| Formula | System | Method | Remark | Formation energy [eV] |
|---|---|---|---|---|
| Pt₂SSe₃ | neutral selenium vacancy defect (Vac_Se) (site 2 of 6) in a sheet, relative to the pure elements, supercell of 36 atoms | r²SCAN+SOC | doubtful: it includes the strain energy of another functional's geometry | 1.97 |